First-principles data

compound  space group  method  shear modulus [GPa]  Young's modulus [GPa]  expt.
ZrBe<sub>3</sub>  R-3m, #166  DFT (r2SCAN)  93  222  -
CuFeVO5  C2/c  DFT (r2SCAN)  51  133  -
Li<sub>6</sub>Ni<sub>2</sub>CuN<sub>3</sub>  C2/m, #12  DFT (r2SCAN)  46  117  -
Sc<sub>3</sub>AlC<sub>2</sub>OF<sub>2</sub>  P6<sub>3</sub>mc, #186  DFT (r2SCAN)  79  193  -
PdPt<sub>7</sub>  Fm-3m, #225  DFT (r2SCAN)  59  164  -
Rb<sub>6</sub>Ba<sub>2</sub>CaI<sub>12</sub>  R-3, #148  DFT (r2SCAN)  5  14  -
calcium fluoride  P4/nmm, #129  DFT (r2SCAN)  21  58  CaF2 (Fm-3m): Young's modulus = 108 GPa (polycrystal); CaF2 (fluorite, Fm-3m): shear modulus = 42.5 GPa
Y7Mg2H10  I4/mmm  DFT (r2SCAN)  37  93  -
Mn<sub>4</sub>NiIr<sub>2</sub>Ga  I-4m2, #119  DFT (r2SCAN)  85  217  -
MoRe<sub>7</sub>Fe<sub>4</sub>  R3m, #160  DFT (r2SCAN)  85  231  -
V<sub>4</sub>CoGa<sub>3</sub>  P-4m2, #115  DFT (r2SCAN)  73  184  -
SrGa2BiAs  P21/m  r2SCAN+rVV10  32  78  -
lithium metaborate  Pna2<sub>1</sub>, #33  DFT (r2SCAN)  123  298  -
Mn2CrO6  P42/mnm  r2SCAN+U  125  321  -
pyrochlore sodium antimonate  -  DFT (r2SCAN)  83  204  -
CsBiSe2  C2/c  r2SCAN+rVV10  5  14  -
Ba2Sr2MnFeTaWO12  Cc  DFT (r2SCAN)  66  168  -
Ba<sub>6</sub>MgF<sub>14</sub>  R-3, #148  DFT (r2SCAN)  23  62  -
CrFeP<sub>2</sub>  Pmn2<sub>1</sub>, #31  DFT (r2SCAN)  122  287  -
Fe<sub>2</sub>GaVO<sub>6</sub>  Pna2<sub>1</sub>, #33  r2SCAN+U  75  200  -
CuTiTaO5  C2/m  DFT (r2SCAN)  23  65  -
Na<sub>5</sub>Ni<sub>5</sub>Al<sub>8</sub>O<sub>24</sub>  Amm2, #38  DFT (r2SCAN)  50  130  -
K<sub>2</sub>Cu<sub>3</sub>Ni<sub>2</sub>F<sub>15</sub>  R-3m, #166  r2SCAN+U  51  131  -
Mg<sub>2</sub>NbN<sub>3</sub>  Ama2, #40  DFT (r2SCAN)  43  113  -